Computed values

reaction of 1 mol of Mo(CH₂CHCHCH₂)₃ gas with 3/2 mol of NH₃ gas yielding 1 mol of solid Mo, 21/4 mol of C₂H₄ gas and 3/2 mol of HCN gas | r2SCAN+rVV10//rev-vdW-DF2 (remark: this method missed its lab check, putting depositions too far uphill) | electronic reaction energy ΔE_r 3.64 eV | thermodynamic driving force as ΔG of reaction at 200 °C, each gas at 1 bar -0.33 eV | thermodynamic driving force as ΔG of reaction at 300 °C, each gas at 1 bar -1.08 eV | thermodynamic driving force as ΔG of reaction at 400 °C, each gas at 1 bar -1.81 eV
rhodium deposition via Rh(CH₂CHCH₂)₃(g) + 18 H₂O(g) → Rh(s) + 9 CO₂(g) + 51/2 H₂(g) | optB88-vdW//rev-vdW-DF2 (remark: this method missed its lab check, putting depositions too far uphill) | electronic reaction energy ΔE_r 6.48 eV | thermodynamic driving force as ΔG of reaction at 200 °C, each gas at 1 bar -5.84 eV | thermodynamic driving force as ΔG of reaction at 300 °C, each gas at 1 bar -7.48 eV | thermodynamic driving force as ΔG of reaction at 400 °C, each gas at 1 bar -9.19 eV
the reaction Ir(acac)3(g) + 57/4 O2(g) → Ir(s) + 9 CO2(g) + 6 CO(g) + 21/2 H2O(g), acac: acetylacetonate | r2SCAN+rVV10//rev-vdW-DF2 (remark: this method missed its lab check, putting depositions too far uphill) | electronic reaction energy ΔE_r -50.77 eV | thermodynamic driving force as ΔG of reaction at 200 °C, each gas at 1 bar -58.33 eV | thermodynamic driving force as ΔG of reaction at 300 °C, each gas at 1 bar -59.85 eV | thermodynamic driving force as ΔG of reaction at 400 °C, each gas at 1 bar -61.36 eV
the reaction 2 Ni(iPr-dad)2(g) + SiCl4(g) + 2 H2(g) → Ni2Si(s) + 4 iPr-dad(g) + 4 HCl(g), iPr-dad: 1,4-diisopropyl-1,4-diazabutadiene | r2SCAN+rVV10//rev-vdW-DF2 (remark: this method missed its lab check, putting depositions too far uphill) | electronic reaction energy ΔE_r 3.38 eV | thermodynamic driving force as ΔG of reaction at 200 °C, each gas at 1 bar 0.27 eV | thermodynamic driving force as ΔG of reaction at 300 °C, each gas at 1 bar -0.35 eV | thermodynamic driving force as ΔG of reaction at 400 °C, each gas at 1 bar -0.96 eV